Calculated properties

When the gas-phase ligand exchange Cu(dmap)2 + AlH(CH3)2 → CuH(dmap) + Al(dmap)(CH3)2 (dmap: 1-dimethylamino-2-propoxide) is calculated with ωB97X-D3(BJ), the first reactant's reacting Cu–O bond length is 1.88 Å, the MBO(Cu–O) for the reacting bond in the first reactant is 1.17, the q(Cu) (Hirshfeld, reactant 1) is 0.57 e, the length of the aluminum–hydrogen bond that reacts in the second reactant is 1.59 Å, the MBO of the reacting Al–H bond in reactant 2 is 0.94 and the charge on the aluminum centre in the second reactant by Hirshfeld partitioning is 0.55 e.

When the reactant complex of the gas-phase protolysis Cu(dmap)2 + H2O2 → Cu(dmap)(OOH) + Hdmap (doublet; Hdmap: 1-dimethylamino-2-propanol, dmap: 1-dimethylamino-2-propoxide) is calculated with ωB97X-D3(BJ), the r_Cu–O (bond cleaved in the reaction) is 1.92 Å, the Cu–O Mayer BO (bond cleaved in the reaction) is 1.02, the r_H–O (bond cleaved in the reaction) is 1.02 Å, the H–O Mayer BO (bond cleaved in the reaction) is 0.85, the r_Cu–O (bond formed during the reaction) is 2.60 Å and the Cu-O MBO (bond formed on reaction) is 0.13.

When the gas-phase ligand exchange Cu(dmap)2 + SiH3N(CH3)2 → Cu(N(CH3)2)(dmap) + SiH3OCH(CH2N(CH3)2)(CH3) (dmap: 1-dimethylamino-2-propoxide) is calculated with ωB97X-D3(BJ), the first reactant's reacting Cu–O bond length is 1.88 Å, the MBO(Cu–O) for the reacting bond in the first reactant is 1.17, the q(Cu) (Hirshfeld, reactant 1) is 0.57 e, the length of the silicon–nitrogen bond that reacts in the second reactant is 1.72 Å, the MBO of the reacting Si–N bond in reactant 2 is 1.11 and the charge on the silicon centre in the second reactant by Hirshfeld partitioning is 0.34 e.